Calculated properties

In-Zn-O in the amorphous phase (In:Zn at. ratio 1:2), O atom (bonded to 1 In and 2 Zn; 3.93 Å from the defect) at interstitial H (charge -1; as a hydroxyl; nearest metals Zn at 2.4 Å, Zn at 2.5 Å, In at 2.9 Å, Zn at 3.0 Å and In at 3.1 Å) / LAK on r2SCAN geometries (remark: such values missed their lab check; a learned potential made the glass; it may ionize in a larger cell; metals trap two of the electrons, and in HSE06 such forms are almost never as stable as charge +1; includes a lasting rearrangement of the glass) / ¹⁷O quadrupolar coupling constant C_Q: 4.18 MHz
rhombohedral BaTiO3 [R3m], Mo on Ti's site / r2SCAN with HSE06 band edges (remark: a charge may not be stable; such peaks were too low in GaN) / PL band maximum ħω_max for radiative capture of a VBM hole in charge state +1: 1.81 eV
GaP [F-43m], V_Ga at the Ga core of the 30° Shockley partial dislocation, Burgers vector 1/6⟨112⟩, line along ⟨110⟩, glide plane (111), core structure: glide set, with its core atoms paired along the line, one defect per 15.4 Å of line / dielectric-dependent r2SCAN hybrid on r2SCAN geometries (remark: the same calculation in r2SCAN missed its lab check in Si; includes the potential of a charged line, which depends on the cell) / defect–dislocation binding energy at midgap E<sub>F</sub>, q = -1 at the core and q = -2 in the bulk, positive for attraction: 1.91 eV
clean α-Al<sub>2</sub>O<sub>3</sub>(1-102) surface, ordered monolayer of the thiol C6H6S (R-SH → RS* + H*, R = phenyl, H* on a surface anion), 2.74 molecules per nm², 2 per cell / optB88-vdW on rev-vdW-DF2 geometries (remark: not checked against measurements) / energy change per molecule on reaction of the gas with the uncoated surface (negative if energy is released): -2.02 eV
W (311) surface [Im-3m], unreconstructed, vicinal to (211) / DFT (PBEsol) (remark: not checked against measurements) / vacuum work function: 4.2 eV [observed: work function 4.5 eV (bcc, single crystal, (311) face, probe-hole field emission microscopy)]
reaction Rh(EtCp)(cod)* → Rh(cod)* + (EtCp)* on Rh(111) precovered with 5.7 CO per nm², 1.57 nm² cell, cod: 1,5-cyclooctadiene / harmonic transition-state theory on r2SCAN+rVV10//rev-vdW-DF2 (remark: the same calculation in rev-vdW-DF2 missed its lab check on clean surfaces' barriers; the saddle is mainly another motion than the bond's breaking; the slab's lower magnetic state isn't used; may be too fast, as any rise to the separated fragments isn't counted) / log10 of the rate constant of the forward reaction in s⁻¹ at 200 °C: 9.5 / log10 of the rate constant of the forward reaction in s⁻¹ at 300 °C: 10.0 / log10 of the rate constant of the forward reaction in s⁻¹ at 400 °C: 10.4
substitutional In at the Ti site 0.2 Å below the Si/Ti-terminated Ti<sub>5</sub>Si<sub>3</sub>(0001) surface / r2SCAN+rVV10 on rescaled rev-vdW-DF2 geometries (remark: the same calculation in rev-vdW-DF2 missed its lab check on pure metals; the slab may have a lower magnetic state) / ΔE<sub>sub</sub> (In from InH<sub>3</sub>(g) − 3/2 H<sub>2</sub>(g), Ti to Ti(s)): -1.83 eV / segregation energy relative to the equivalent site 5.1 Å below the surface (negative if this site is favored): -1.68 eV
gas-phase proton-transfer reaction Al(CH<sub>3</sub>O)<sub>2</sub>Cl + CH<sub>3</sub>OH → Al(CH<sub>3</sub>O)<sub>3</sub> + HCl / PW6B95-D3(BJ)//ωB97X-D3(BJ) / enthalpy change of the reaction at 298 K: 26.7 kJ/mol
dicobalt hexacarbonyl tert-butylacetylene adsorbed on α-cristobalite SiO2(101) with 4.9 F per nm², coverage 0.61 per nm², intact / r2SCAN+rVV10 / substrate deformation energy E<sub>def</sub>,sub: 0.01 eV / deformation energy of the adsorbate: 0.03 eV / interaction term of the adsorption energy, with adsorbate and surface in their deformed geometries: -0.77 eV / nonlocal dispersion component of E<sub>ads</sub>: -0.53 eV
monoclinic ZrO<sub>2</sub>, point defect Se<sub>O</sub>, on the O site with 3 Zr neighbours at a mean 2.09 Å, net spin 0 μB at charge 0 and 1 μB at charge -1 / DFT (r2SCAN) (remark: one charge would lose its carrier to a band; the host also self-traps holes; such values missed their lab check) / full width at half maximum of the emission band at 0 K for hole capture at charge -1: 0.48 eV
4H-SiC, (Sc<sub>Si</sub>–O<sub>i</sub>) defect complex, 4H polytype, charge -3, Cs symmetry, atom: the defect's O, with 3 Si and 1 Sc as neighbours / PBEsol at r2SCAN's lattice / Einstein wavenumber ν̃_E in the stiffest direction with the remaining atoms held fixed: 648 cm-1
the reaction cyclo[CH(SiCl)CHCHCHCH]* → (Cp)* + SiCl* on Si-terminated Mo5Si3(110) / rev-vdW-DF2 (remark: this method missed its lab check) / intrinsic activation energy of the surface step, from the adsorbed reactant: 0.78 eV